Relaxed structures from a DFT study of Cl on C's site at the Si core of the basal 90° Shockley partial in SiC (P63mc)

They can include metastable forms and reference structures, such as a clean host or a free molecule. Learned potentials proposed many of the starting structures, and made any amorphous part.

The defect in the dipole's cell (C447ClSi448, charge +3), relaxed in r2SCAN:
896
Lattice="19.5304 -20.1947 -1.4829 17.7455 20.1947 1.5496 0 0 12.3107" pbc="T T T"
C 7.014 -2.978 -0.083
Si 5.339 -2.252 -0.102
C 19.11 -17.968 -0.028
Si 20.916 -17.342 -0.031
C 15.695 -15.409 -0.005
C 20.987 -15.45 -0.008
Si 17.477 -14.788 -0.003
Si 22.782 -14.827 -0.002
C 17.501 -12.903 0.016
C 22.815 -12.922 0.023
Si 15.738 -12.271 0.019
Si 21.044 -12.286 0.022
Si 26.39 -12.321 0.045
C 10.429 -10.413 0.027
C 15.735 -10.397 0.036
C 21.052 -10.391 0.04
Si 13.963 -9.774 0.036
Si 19.272 -9.759 0.041
Si 24.616 -9.757 0.047
C 8.649 -7.949 0.006
Si 10.42 -7.352 0.039
C 31.819 -5.327 0.028
Si 6.938 -4.85 -0.032
Si 28.154 -4.644 0.007
C 33.734 -2.813 0.005
C 28.152 -2.641 -0.006
Si 31.976 -2.17 -0.013
C 26.398 -10.399 0.051
C 13.941 -7.899 0.053
C 19.249 -7.864 0.059
C 24.611 -7.836 0.061
C 29.974 -7.827 0.052
Si 15.696 -7.256 0.061
Si 21.018 -7.233 0.063
Si 26.39 -7.201 0.059
C 10.413 -5.506 0.063
C 15.645 -5.375 0.084
C 20.966 -5.34 0.081
C 26.371 -5.272 0.07
Si 12.139 -4.816 0.085
Si 17.39 -4.727 0.087
Si 22.729 -4.699 0.084
C 12.085 -2.933 0.131
C 17.278 -2.835 0.108
C 22.614 -2.802 0.105
Si 15.479 -2.218 0.12
Si 20.779 -2.188 0.104
Si 26.196 -2.092 0.109
C 15.256 -0.334 0.147
C 20.562 -0.304 0.117
Si 18.755 0.324 0.116
Si 10.322 -2.406 0.156
C 25.847 -0.221 0.24
Si 13.426 0.279 0.196
Si 24.012 0.378 0.167
C 9.898 -0.573 0.452
C 8.312 -0.558 1.101
Cl 29.6 -0.214 1.327
C 4.441 -2.875 1.449
Si 7.893 -2.39 1.442
C 2.937 -0.318 1.415
Si 4.768 0.293 1.366
C 4.942 2.184 1.431
Si 6.784 2.766 1.439
Si 18.268 -17.323 1.517
C 23.659 -15.471 1.533
C 18.332 -15.438 1.533
Si 14.835 -14.768 1.54
Si 20.119 -14.808 1.536
Si 7.768 -7.346 1.539
C 7.781 -5.492 1.522
C 30.991 -2.783 1.547
Si 2.721 -2.213 1.453
Si 34.684 -2.193 1.534
C 34.894 -0.292 1.502
Si 36.711 0.337 1.508
Si 31.742 0.508 1.476
C 31.6 2.316 1.522
Si 33.406 2.923 1.526
C 6.822 4.676 1.494
Si 10.431 10.425 1.544
C 15.802 12.308 1.532
C 21.101 12.285 1.535
Si 17.589 12.928 1.529
Si 22.873 12.89 1.536
Si 12.249 12.954 1.529
C 17.649 14.823 1.509
C 22.911 14.765 1.512
Si 14.113 15.473 1.507
Si 19.443 15.451 1.503
C 19.559 17.349 1.472
Si 17.822 17.994 1.475
C 14.854 -12.894 1.555
C 20.152 -12.912 1.557
C 25.489 -12.947 1.577
Si 13.091 -12.264 1.556
Si 18.386 -12.278 1.56
Si 23.714 -12.299 1.568
C 13.087 -10.405 1.571
C 18.388 -10.393 1.577
C 23.724 -10.392 1.583
Si 11.313 -9.8 1.569
Si 16.613 -9.762 1.579
Si 21.941 -9.758 1.583
Si 27.291 -9.761 1.593
C 11.302 -7.943 1.578
C 16.588 -7.875 1.597
C 21.926 -7.852 1.599
C 27.295 -7.822 1.599
Si 13.054 -7.294 1.594
Si 18.35 -7.242 1.601
Si 23.7 -7.219 1.603
Si 29.079 -7.2 1.591
C 13.02 -5.423 1.619
C 18.294 -5.355 1.621
C 23.661 -5.314 1.619
C 29.089 -5.219 1.582
Si 9.544 -4.915 1.603
Si 14.752 -4.751 1.627
Si 20.049 -4.715 1.625
Si 25.433 -4.664 1.619
Si 30.955 -4.713 1.571
C 19.933 -2.82 1.645
C 25.34 -2.756 1.643
Si 29.125 -2.51 1.557
Si 18.12 -2.201 1.648
Si 23.459 -2.161 1.647
C 10.511 2.085 1.648
C 15.935 2.202 1.646
C 21.236 2.231 1.633
C 26.419 2.376 1.631
Si 12.303 2.767 1.646
Si 17.693 2.839 1.634
Si 22.962 2.888 1.631
Si 28.145 3.008 1.553
C 12.237 4.671 1.603
C 17.612 4.727 1.607
C 22.913 4.766 1.603
C 28.176 4.85 1.552
Si 8.629 5.283 1.561
Si 14.019 5.329 1.601
Si 19.372 5.368 1.602
Si 24.648 5.448 1.592
Si 29.944 5.453 1.551
C 8.636 7.217 1.555
C 13.992 7.238 1.578
C 19.338 7.259 1.581
C 24.639 7.309 1.577
C 29.951 7.315 1.566
Si 12.205 7.857 1.569
Si 17.556 7.879 1.577
Si 22.862 7.903 1.577
Si 28.178 7.931 1.569
C 12.207 9.775 1.551
C 17.551 9.771 1.557
C 22.855 9.771 1.562
Si 15.778 10.402 1.551
Si 21.087 10.4 1.556
Si 26.396 10.387 1.567
C 9.56 -3.086 1.667
C 14.652 -2.859 1.658
Si 12.867 -2.259 1.68
C 17.918 -0.316 1.661
C 23.184 -0.283 1.677
Si 16.101 0.31 1.677
Si 21.387 0.341 1.656
C 12.578 -0.377 1.762
Si 26.555 0.532 1.834
Si 10.706 0.186 1.892
Si 7.498 0.207 2.748
C 5.624 -0.359 2.877
Si 20.915 -17.343 3.048
Si 6.938 -4.85 3.046
C 7.014 -2.978 2.994
Si 5.338 -2.252 2.976
C 32.268 -0.272 3.015
Si 2.088 0.322 2.963
C 7.688 2.105 2.968
C 2.246 2.214 2.986
Si 4.065 2.827 2.979
Si 5.934 5.33 3.035
C 14.981 14.838 3.049
C 20.292 14.808 3.047
Si 22.075 15.424 3.042
Si 16.79 15.46 3.044
C 16.9 17.362 3.02
C 19.111 -17.969 3.052
C 20.987 -15.45 3.071
C 15.689 -15.424 3.072
Si 17.47 -14.795 3.076
Si 22.782 -14.827 3.076
C 17.498 -12.907 3.094
C 22.815 -12.922 3.101
Si 15.737 -12.272 3.097
Si 21.044 -12.286 3.1
Si 26.39 -12.321 3.123
C 10.428 -10.412 3.104
C 15.735 -10.397 3.114
C 21.052 -10.391 3.118
C 26.398 -10.399 3.129
Si 13.963 -9.774 3.114
Si 19.272 -9.759 3.12
Si 24.616 -9.757 3.126
C 8.648 -7.948 3.084
C 13.941 -7.9 3.13
C 19.25 -7.863 3.137
C 24.611 -7.837 3.139
C 29.975 -7.83 3.13
Si 10.42 -7.352 3.116
Si 15.695 -7.257 3.138
Si 21.019 -7.233 3.141
Si 26.39 -7.201 3.143
C 10.413 -5.506 3.14
C 31.822 -5.331 3.114
C 33.739 -2.817 3.076
C 28.145 -2.642 3.13
Si 31.982 -2.178 3.077
Si 34.104 0.358 3.052
C 34.216 2.245 3.063
C 28.996 2.406 3.098
Si 9.547 2.69 3.139
Si 30.765 2.952 3.091
C 9.529 4.625 3.118
C 14.934 4.71 3.146
C 20.271 4.739 3.145
C 25.536 4.843 3.127
C 30.808 4.811 3.086
Si 11.321 5.292 3.132
Si 16.706 5.353 3.141
Si 22.02 5.39 3.14
Si 27.29 5.478 3.097
C 11.311 7.218 3.11
C 16.671 7.252 3.119
C 21.994 7.271 3.12
C 27.293 7.329 3.104
Si 9.531 7.856 3.095
Si 14.884 7.868 3.114
Si 20.215 7.887 3.117
Si 25.514 7.923 3.113
C 9.537 9.785 3.083
C 14.883 9.77 3.094
C 20.207 9.769 3.098
C 25.511 9.777 3.107
Si 13.108 10.406 3.087
Si 18.438 10.403 3.092
Si 23.736 10.392 3.099
C 13.13 12.323 3.071
C 18.459 12.299 3.071
C 23.74 12.262 3.08
Si 14.927 12.935 3.068
Si 20.237 12.919 3.069
C 15.644 -5.375 3.162
C 20.967 -5.339 3.159
C 26.37 -5.271 3.155
Si 12.139 -4.816 3.162
Si 17.39 -4.727 3.165
Si 22.731 -4.697 3.165
Si 28.154 -4.647 3.156
C 12.085 -2.933 3.209
C 17.277 -2.835 3.186
C 22.62 -2.798 3.19
Si 10.322 -2.406 3.234
Si 15.478 -2.218 3.199
Si 20.783 -2.187 3.187
Si 26.168 -2.09 3.191
C 15.254 -0.334 3.225
C 20.576 -0.302 3.204
Si 18.76 0.325 3.199
Si 23.975 0.371 3.224
C 13.244 2.17 3.197
C 18.6 2.216 3.177
C 23.847 2.263 3.171
Si 15.015 2.817 3.18
Si 20.344 2.856 3.17
Si 25.536 2.995 3.16
C 25.735 -0.239 3.289
Si 13.425 0.278 3.274
Si 28.531 0.651 3.345
C 9.898 -0.573 3.53
C 8.312 -0.558 4.179
Si 4.768 0.293 4.444
C 4.441 -2.875 4.527
Si 7.893 -2.39 4.52
Si 2.721 -2.214 4.531
C 2.937 -0.318 4.493
C 29.701 -0.231 4.474
C 4.942 2.184 4.509
Si 6.784 2.766 4.516
C 19.559 17.349 4.55
C 18.015 19.891 4.529
Si 18.26 -17.328 4.594
C 23.659 -15.471 4.611
C 18.33 -15.441 4.61
Si 14.835 -14.773 4.615
Si 20.117 -14.809 4.613
C 14.853 -12.896 4.632
C 20.151 -12.913 4.635
Si 13.091 -12.263 4.635
Si 18.385 -12.28 4.637
Si 23.714 -12.299 4.646
C 13.087 -10.404 4.649
Si 11.312 -9.799 4.646
Si 7.767 -7.345 4.617
C 7.781 -5.492 4.599
C 31.013 -2.773 4.62
Si 34.685 -2.195 4.615
Si 29.231 -2.095 4.62
C 34.898 -0.296 4.589
Si 36.71 0.335 4.59
Si 31.47 0.389 4.552
C 31.593 2.269 4.602
Si 33.378 2.892 4.609
Si 28.129 3.073 4.638
C 6.822 4.676 4.572
C 28.171 4.894 4.638
Si 8.629 5.283 4.639
Si 29.945 5.466 4.628
C 8.637 7.217 4.633
C 29.953 7.324 4.643
Si 12.205 7.857 4.647
Si 28.177 7.932 4.645
C 12.208 9.775 4.629
C 17.551 9.771 4.635
C 22.856 9.77 4.64
Si 10.431 10.423 4.622
Si 15.778 10.402 4.629
Si 21.087 10.4 4.633
Si 26.396 10.388 4.644
C 15.802 12.308 4.61
C 21.101 12.285 4.612
Si 17.589 12.928 4.607
Si 22.873 12.891 4.613
Si 12.25 12.952 4.611
C 17.648 14.823 4.586
C 22.911 14.766 4.59
Si 14.115 15.471 4.587
Si 19.443 15.451 4.581
Si 17.823 17.993 4.553
C 25.489 -12.947 4.655
C 18.388 -10.394 4.654
C 23.725 -10.391 4.661
Si 16.613 -9.762 4.656
Si 21.941 -9.757 4.661
Si 27.291 -9.76 4.672
C 11.302 -7.942 4.656
C 16.587 -7.875 4.674
C 21.927 -7.851 4.677
C 27.296 -7.826 4.677
Si 13.054 -7.294 4.671
Si 18.35 -7.242 4.679
Si 23.702 -7.217 4.682
Si 29.082 -7.2 4.674
C 13.02 -5.423 4.697
C 18.294 -5.355 4.699
C 23.663 -5.312 4.698
C 29.1 -5.257 4.667
Si 9.544 -4.915 4.68
Si 14.751 -4.751 4.705
Si 20.049 -4.715 4.703
Si 25.436 -4.657 4.708
Si 30.936 -4.686 4.651
C 9.56 -3.086 4.744
C 14.652 -2.859 4.736
C 19.932 -2.821 4.722
C 25.352 -2.747 4.738
Si 18.119 -2.201 4.726
Si 23.474 -2.158 4.736
C 17.917 -0.316 4.739
C 10.511 2.085 4.726
C 15.935 2.202 4.724
C 21.242 2.232 4.714
C 26.396 2.433 4.701
Si 12.303 2.767 4.724
Si 17.693 2.839 4.712
Si 22.97 2.888 4.708
C 12.237 4.671 4.681
C 17.612 4.727 4.685
C 22.917 4.766 4.682
Si 14.019 5.329 4.679
Si 19.372 5.369 4.68
Si 24.652 5.446 4.671
C 13.992 7.238 4.655
C 19.338 7.26 4.658
C 24.641 7.308 4.655
Si 17.556 7.879 4.654
Si 22.863 7.903 4.655
Si 12.867 -2.259 4.757
C 12.577 -0.377 4.84
C 23.222 -0.276 4.782
Si 16.1 0.309 4.755
Si 21.405 0.344 4.751
Si 26.566 0.588 4.769
Si 10.706 0.185 4.969
Si 7.498 0.207 5.825
C 5.624 -0.359 5.955
Si 2.088 0.322 6.042
Si 28.955 0.555 5.957
C 7.688 2.105 6.046
C 19.109 -17.97 6.128
Si 20.913 -17.343 6.125
C 20.986 -15.451 6.148
C 15.688 -15.425 6.149
Si 6.938 -4.85 6.124
C 7.014 -2.978 6.072
Si 5.338 -2.253 6.053
C 32.268 -0.27 6.09
Si 34.067 0.35 6.125
C 2.247 2.213 6.064
C 34.212 2.238 6.14
C 28.978 2.383 6.142
Si 4.064 2.826 6.056
Si 30.772 2.95 6.144
Si 5.934 5.33 6.113
C 18.459 12.299 6.149
Si 14.926 12.935 6.147
Si 20.237 12.919 6.147
C 14.982 14.837 6.128
C 20.292 14.808 6.124
Si 22.075 15.424 6.12
Si 16.79 15.459 6.122
C 16.902 17.361 6.097
Si 17.469 -14.797 6.152
Si 22.782 -14.827 6.153
C 17.498 -12.908 6.171
C 22.815 -12.922 6.179
Si 15.738 -12.272 6.174
Si 21.044 -12.286 6.177
Si 26.39 -12.321 6.201
C 10.428 -10.409 6.183
C 15.735 -10.397 6.191
C 21.052 -10.391 6.195
C 26.399 -10.4 6.207
Si 13.963 -9.774 6.191
Si 19.272 -9.759 6.197
Si 24.619 -9.754 6.203
C 8.648 -7.947 6.162
C 13.941 -7.899 6.208
C 19.25 -7.864 6.215
C 24.616 -7.833 6.216
C 29.977 -7.834 6.21
Si 10.42 -7.352 6.194
Si 15.695 -7.257 6.216
Si 21.019 -7.233 6.219
Si 26.397 -7.192 6.219
C 10.413 -5.506 6.218
C 15.644 -5.375 6.239
C 20.967 -5.34 6.237
C 26.386 -5.261 6.229
C 31.818 -5.324 6.19
Si 12.139 -4.816 6.24
Si 17.389 -4.727 6.242
Si 22.73 -4.697 6.242
Si 28.182 -4.604 6.201
C 33.746 -2.817 6.157
C 28.189 -2.623 6.167
Si 31.99 -2.163 6.153
Si 9.547 2.69 6.217
Si 20.344 2.857 6.247
Si 25.546 2.998 6.248
C 9.529 4.625 6.196
C 14.934 4.71 6.224
C 20.271 4.74 6.222
C 25.539 4.848 6.215
C 30.802 4.811 6.16
Si 11.321 5.292 6.21
Si 16.706 5.353 6.219
Si 22.02 5.39 6.217
Si 27.287 5.492 6.184
C 11.311 7.218 6.188
C 16.671 7.252 6.196
C 21.994 7.272 6.197
C 27.291 7.34 6.186
Si 9.532 7.857 6.173
Si 14.884 7.868 6.191
Si 20.215 7.887 6.194
Si 25.513 7.927 6.192
C 9.538 9.785 6.161
C 14.883 9.77 6.171
C 20.207 9.769 6.175
C 25.51 9.78 6.184
Si 13.108 10.406 6.167
Si 18.438 10.403 6.17
Si 23.735 10.393 6.176
C 13.13 12.323 6.152
C 23.739 12.263 6.157
C 12.085 -2.933 6.287
C 17.276 -2.835 6.264
C 22.617 -2.801 6.265
Si 10.322 -2.406 6.312
Si 15.478 -2.218 6.276
Si 20.783 -2.189 6.263
Si 26.258 -2.085 6.262
C 15.254 -0.334 6.303
C 20.571 -0.305 6.279
Si 18.759 0.325 6.275
Si 24.069 0.395 6.309
C 13.244 2.17 6.275
C 18.6 2.216 6.254
C 23.861 2.271 6.254
Si 15.016 2.817 6.258
C 25.983 -0.193 6.378
Si 13.425 0.278 6.351
C 9.898 -0.573 6.608
C 8.312 -0.558 7.257
C 29.634 -0.208 7.497
Si 4.768 0.293 7.522
C 4.441 -2.875 7.605
Si 7.893 -2.39 7.598
Si 2.721 -2.214 7.609
C 2.937 -0.318 7.571
Si 31.446 0.391 7.608
C 4.942 2.184 7.587
Si 6.784 2.766 7.594
C 6.822 4.676 7.65
C 19.56 17.349 7.627
Si 17.823 17.993 7.631
C 18.017 19.89 7.608
Si 18.258 -17.328 7.668
C 23.659 -15.471 7.688
C 18.329 -15.441 7.687
Si 14.837 -14.768 7.69
Si 20.117 -14.809 7.69
C 14.856 -12.893 7.71
C 20.151 -12.913 7.712
C 25.489 -12.947 7.732
Si 13.092 -12.263 7.711
Si 18.385 -12.28 7.713
Si 23.714 -12.298 7.723
C 13.087 -10.404 7.727
C 18.388 -10.394 7.732
C 23.725 -10.39 7.738
Si 11.313 -9.799 7.725
Si 16.613 -9.762 7.733
Si 21.942 -9.756 7.738
Si 27.292 -9.758 7.749
C 11.302 -7.942 7.734
Si 7.767 -7.345 7.694
Si 13.053 -7.294 7.749
Si 29.081 -7.189 7.747
C 7.781 -5.492 7.677
C 29.098 -5.244 7.737
Si 30.932 -4.675 7.725
C 31.007 -2.764 7.698
Si 34.686 -2.191 7.69
Si 29.219 -2.081 7.673
C 34.896 -0.295 7.661
Si 36.704 0.334 7.665
C 31.584 2.273 7.671
Si 33.372 2.889 7.679
Si 28.146 3.04 7.707
C 28.174 4.875 7.706
Si 8.629 5.283 7.717
Si 24.648 5.452 7.748
Si 29.945 5.462 7.706
C 8.637 7.217 7.71
C 13.992 7.238 7.733
C 19.338 7.26 7.736
C 24.638 7.313 7.734
C 29.952 7.323 7.72
Si 12.205 7.857 7.725
Si 17.556 7.879 7.732
Si 22.862 7.904 7.733
Si 28.178 7.937 7.724
C 12.208 9.774 7.707
C 17.551 9.771 7.712
C 22.855 9.772 7.718
Si 10.432 10.424 7.701
Si 15.778 10.403 7.707
Si 21.087 10.401 7.711
Si 26.395 10.389 7.722
C 15.802 12.308 7.688
C 21.1 12.286 7.69
Si 17.589 12.928 7.685
Si 22.873 12.891 7.691
Si 12.247 12.959 7.688
C 17.649 14.823 7.664
C 22.91 14.766 7.668
Si 14.111 15.474 7.665
Si 19.443 15.451 7.658
C 16.587 -7.875 7.752
C 21.928 -7.85 7.754
C 27.297 -7.823 7.754
Si 18.35 -7.242 7.756
Si 23.705 -7.214 7.758
C 13.019 -5.423 7.775
C 18.294 -5.355 7.777
C 23.667 -5.308 7.773
Si 9.544 -4.915 7.758
Si 14.751 -4.751 7.783
Si 20.049 -4.715 7.78
Si 25.443 -4.65 7.772
C 9.56 -3.086 7.822
C 14.652 -2.859 7.813
C 19.932 -2.822 7.799
C 25.363 -2.737 7.792
Si 12.867 -2.259 7.835
Si 18.119 -2.202 7.803
Si 23.485 -2.16 7.798
C 17.918 -0.316 7.816
C 23.242 -0.278 7.825
Si 16.101 0.309 7.832
Si 21.414 0.344 7.807
C 10.511 2.085 7.803
C 15.936 2.202 7.801
C 21.243 2.231 7.788
C 26.418 2.402 7.789
Si 12.303 2.767 7.801
Si 17.694 2.839 7.789
Si 22.968 2.888 7.787
C 12.237 4.671 7.758
C 17.612 4.727 7.762
C 22.915 4.767 7.759
Si 14.019 5.329 7.757
Si 19.372 5.369 7.757
C 12.577 -0.377 7.917
Si 10.706 0.185 8.047
Si 26.625 0.567 8.015
Si 7.498 0.207 8.903
C 5.624 -0.359 9.033
Si 28.819 0.558 8.961
C 7.014 -2.978 9.15
Si 5.338 -2.252 9.131
Si 2.087 0.322 9.118
C 7.688 2.105 9.124
C 2.246 2.213 9.141
Si 4.064 2.826 9.134
C 19.109 -17.969 9.204
Si 20.914 -17.343 9.201
C 20.986 -15.451 9.225
C 15.689 -15.424 9.227
Si 17.47 -14.795 9.229
Si 22.782 -14.827 9.23
C 17.499 -12.907 9.25
C 8.649 -7.948 9.239
Si 6.938 -4.85 9.201
C 33.742 -2.815 9.234
C 28.17 -2.603 9.243
Si 31.984 -2.161 9.219
C 32.25 -0.268 9.158
Si 34.059 0.352 9.187
C 34.209 2.239 9.214
C 29.006 2.401 9.218
Si 30.77 2.957 9.214
C 30.811 4.818 9.238
Si 5.934 5.33 9.19
Si 27.287 5.489 9.249
C 9.537 9.784 9.239
C 14.883 9.771 9.249
Si 13.108 10.407 9.244
Si 18.438 10.403 9.248
C 13.13 12.325 9.228
C 18.459 12.299 9.227
C 23.74 12.263 9.235
Si 14.926 12.936 9.224
Si 20.237 12.919 9.225
C 14.98 14.837 9.206
C 20.292 14.808 9.202
Si 22.075 15.424 9.198
Si 16.788 15.46 9.2
C 16.903 17.361 9.176
C 22.815 -12.922 9.256
Si 15.738 -12.27 9.251
Si 21.044 -12.286 9.254
Si 26.39 -12.321 9.278
C 10.428 -10.412 9.261
C 15.735 -10.396 9.269
C 21.052 -10.391 9.272
C 26.399 -10.399 9.283
Si 13.963 -9.774 9.27
Si 19.272 -9.759 9.274
Si 24.618 -9.754 9.28
C 13.941 -7.9 9.286
C 19.25 -7.863 9.292
C 24.615 -7.832 9.294
C 29.976 -7.833 9.284
Si 10.42 -7.352 9.272
Si 15.695 -7.257 9.294
Si 21.02 -7.232 9.296
Si 26.396 -7.19 9.293
C 10.413 -5.506 9.296
C 15.644 -5.375 9.317
C 20.968 -5.338 9.313
C 26.382 -5.257 9.304
C 31.817 -5.321 9.267
Si 12.139 -4.816 9.318
Si 17.389 -4.727 9.319
Si 22.733 -4.696 9.316
Si 28.175 -4.596 9.265
C 17.276 -2.836 9.341
C 22.624 -2.797 9.336
Si 20.787 -2.187 9.336
Si 26.212 -2.084 9.342
C 20.585 -0.303 9.348
Si 18.764 0.325 9.349
C 18.601 2.216 9.33
C 23.851 2.265 9.329
Si 9.547 2.69 9.295
Si 15.015 2.817 9.335
Si 20.346 2.855 9.324
Si 25.536 2.999 9.311
C 9.529 4.625 9.274
C 14.934 4.709 9.301
C 20.272 4.739 9.3
C 25.536 4.848 9.287
Si 11.321 5.292 9.288
Si 16.705 5.353 9.296
Si 22.02 5.39 9.295
C 11.311 7.218 9.266
C 16.671 7.252 9.274
C 21.994 7.272 9.275
C 27.292 7.337 9.26
Si 9.531 7.857 9.25
Si 14.884 7.869 9.269
Si 20.215 7.887 9.272
Si 25.513 7.926 9.269
C 20.207 9.769 9.253
C 25.51 9.78 9.263
Si 23.735 10.393 9.254
C 12.085 -2.933 9.364
Si 10.322 -2.406 9.389
Si 15.478 -2.218 9.353
C 15.253 -0.334 9.38
Si 13.425 0.278 9.429
Si 24.012 0.376 9.387
C 13.244 2.17 9.352
C 25.803 -0.225 9.464
C 9.898 -0.573 9.685
C 8.312 -0.558 10.334
C 29.656 -0.217 10.532
C 2.937 -0.318 10.648
Si 4.768 0.293 10.6
Si 18.266 -17.324 10.745
C 4.441 -2.875 10.682
Si 7.893 -2.39 10.675
Si 2.722 -2.214 10.686
Si 29.214 -2.083 10.737
C 34.892 -0.296 10.728
Si 36.707 0.336 10.738
Si 31.442 0.399 10.671
C 4.942 2.184 10.664
C 31.591 2.275 10.745
Si 6.784 2.766 10.672
Si 28.13 3.075 10.745
C 6.822 4.676 10.728
C 17.648 14.823 10.742
C 22.911 14.765 10.746
Si 14.109 15.476 10.741
Si 19.443 15.451 10.736
C 19.559 17.349 10.706
Si 17.822 17.993 10.708
C 18.017 19.89 10.684
C 23.659 -15.471 10.765
C 18.332 -15.438 10.765
Si 14.836 -14.768 10.766
Si 20.119 -14.808 10.767
C 14.854 -12.894 10.787
C 20.152 -12.912 10.789
C 25.489 -12.947 10.81
Si 13.091 -12.264 10.791
Si 18.387 -12.278 10.791
Si 23.714 -12.298 10.8
C 13.087 -10.405 10.805
C 18.388 -10.393 10.809
C 23.725 -10.391 10.815
Si 11.313 -9.8 10.802
Si 16.614 -9.762 10.811
Si 21.941 -9.757 10.815
Si 27.291 -9.759 10.825
C 11.302 -7.943 10.812
C 16.588 -7.875 10.83
C 21.927 -7.852 10.832
C 27.295 -7.824 10.83
Si 7.768 -7.346 10.772
Si 13.054 -7.294 10.827
Si 18.35 -7.242 10.834
Si 23.702 -7.217 10.834
Si 29.081 -7.196 10.817
C 7.781 -5.492 10.755
C 29.096 -5.25 10.804
Si 9.544 -4.915 10.836
Si 25.434 -4.658 10.847
Si 30.93 -4.678 10.799
C 31.002 -2.76 10.776
Si 34.682 -2.193 10.764
Si 33.376 2.893 10.752
C 12.237 4.671 10.836
C 17.612 4.727 10.839
C 22.916 4.765 10.838
C 28.173 4.892 10.783
Si 8.629 5.283 10.794
Si 14.019 5.329 10.834
Si 19.372 5.368 10.834
Si 24.651 5.445 10.828
Si 29.95 5.466 10.779
C 8.636 7.217 10.788
C 13.992 7.238 10.811
C 19.338 7.259 10.813
C 24.641 7.308 10.812
C 29.953 7.323 10.799
Si 12.205 7.857 10.802
Si 17.556 7.879 10.81
Si 22.863 7.903 10.811
Si 28.177 7.932 10.802
C 12.208 9.774 10.784
C 17.551 9.771 10.79
C 22.856 9.77 10.795
Si 10.432 10.425 10.776
Si 15.778 10.403 10.785
Si 21.087 10.4 10.789
Si 26.396 10.388 10.8
C 15.802 12.308 10.766
C 21.101 12.285 10.768
Si 17.589 12.928 10.762
Si 22.873 12.891 10.769
Si 12.247 12.961 10.764
C 13.02 -5.423 10.852
C 18.294 -5.355 10.854
C 23.662 -5.312 10.851
Si 14.751 -4.751 10.86
Si 20.049 -4.715 10.856
C 9.56 -3.086 10.9
C 14.652 -2.859 10.891
C 19.933 -2.821 10.873
C 25.348 -2.75 10.878
Si 12.867 -2.259 10.913
Si 18.12 -2.201 10.879
Si 23.471 -2.16 10.881
C 17.918 -0.316 10.889
C 23.213 -0.278 10.923
Si 16.101 0.309 10.908
Si 21.401 0.343 10.897
C 10.511 2.085 10.881
C 15.935 2.202 10.878
C 21.24 2.232 10.869
C 26.399 2.42 10.853
Si 12.303 2.767 10.879
Si 17.693 2.839 10.866
Si 22.968 2.887 10.865
C 12.578 -0.377 10.995
Si 26.499 0.569 11.008
Si 10.706 0.185 11.125
Si 28.674 0.7 11.693
Si 7.498 0.207 11.981
C 5.624 -0.359 12.11
C 32.25 -0.262 12.235
Si 2.088 0.322 12.195
C 7.688 2.105 12.201
C 2.246 2.214 12.218
Si 4.065 2.827 12.211
Si 34.095 0.357 12.257
C 34.213 2.245 12.293
C 28.996 2.391 12.28
Si 30.774 2.954 12.275
C 30.807 4.811 12.315
Si 5.934 5.33 12.268
Si 27.29 5.478 12.339
C 11.311 7.218 12.343
C 27.293 7.329 12.341
Si 9.532 7.857 12.328
Si 14.884 7.868 12.346
Si 20.215 7.887 12.349
Si 25.515 7.924 12.348
C 9.537 9.786 12.316
C 14.883 9.77 12.327
C 20.207 9.769 12.331
C 25.511 9.778 12.34
Si 13.108 10.407 12.32
Si 18.438 10.403 12.325
Si 23.736 10.392 12.332
C 13.129 12.324 12.304
C 18.459 12.299 12.305
C 23.74 12.262 12.313
Si 14.926 12.936 12.301
Si 20.237 12.919 12.303
C 14.98 14.839 12.283
C 20.292 14.808 12.28
Si 22.075 15.423 12.276
Si 16.789 15.46 12.277
C 16.899 17.362 12.254
C 13.245 2.17 12.43
C 18.598 2.216 12.408
C 23.855 2.264 12.411
Si 9.547 2.69 12.372
Si 15.016 2.817 12.413
Si 20.341 2.857 12.402
Si 25.544 2.988 12.402
C 9.529 4.625 12.351
C 14.934 4.709 12.379
C 20.27 4.74 12.377
C 25.539 4.839 12.37
Si 11.321 5.292 12.365
Si 16.706 5.353 12.374
Si 22.019 5.39 12.372
C 16.671 7.252 12.352
C 21.993 7.272 12.352
C 18.015 19.891 13.76
